DFT results

| formula | symmetry | functional | result |
|---|---|---|---|
| monoclinic Ag3CuF6 | P21/c | HSE | calculated E_gap 2.1 eV |
| rhombohedral AlZrMoS5 | R-3m | r2SCAN+rVV10 | total magnetic moment per atom 0.0 Bohr magnetons per atom |